First-principles data

With transition-state theory on rev-vdW-DF2//r2SCAN+rVV10, we obtain for MoO2Cl2 adsorbed on a full inhibitor layer of hexafluoroacetylacetone (enol) (bound by Hhfac + OH* → C5HO2F6* + H2O; 2.7 per nm²) on amorphous Al2O3 surface with an OH density of 7.2 nm⁻² (1.11 nm² supercell, gas pressure 10 Pa) (remark: not checked against measurements; one patch of a glass that a learned potential made; the slab has a lower form; with estimated vibrations) a log10 θ_mol,eq (fractional, non-reactive) at 400 °C of -10.6. With r2SCAN+rVV10, we obtain for the band of the rock of CH3 bonded to C (mixed with the rock of CH3 bonded to N; rock of CH2 bonded to C and N; the highest in wavenumber of 4 such; one mode per cell) at the reacting site after the step N-H* + Hf(NEtMe)4 → N-Hf(NEtMe)3* + HNEtMe on α-cristobalite SiO2(101) surface with 4.9 NH2/nm² (1.6 nm² surface cell) (remark: one of several forms of this termination; the product may have lower forms) a share of the assigned vibration in the band of 26 %.